- orthorhombic Ga2STe2 (No. 44), +1.5% equibiaxial strain in (100), other strain components zero: DFT (LDA) computed minimum direct band gap 1.278 eV
- monoclinic C6H6BrN (No. 11), pressure: 1.5 GPa: HSE06+D3(BJ) computed minimum direct band gap 4.816 eV
- trigonal HfPtS3Te (No. 156), uniaxial strain ε = +4.5% along [0001]: HSE12s computed minimum direct band gap 1.644 eV, median of the optical transition energies 3.719 eV
- Li2ScInS4 (P2221): DFT-r2SCAN computed minimum direct band gap 3.138 eV
- scheelite-type SrMoO4 (I41/a): DFT-r2SCAN computed minimum direct band gap 4.144 eV
- orthorhombic Cd4Te3S (No. 38): DFT-HSE06 computed minimum direct band gap 1.256 eV
- triclinic Ag3AuCd2O8 (No. 2): DD-r2SCANH computed minimum direct band gap 1.992 eV
- In4Al2Sb3As3 (P-4m2), +2.4% biaxial strain in the (001) plane, other dimensions held: TASK computed minimum direct band gap 0.527 eV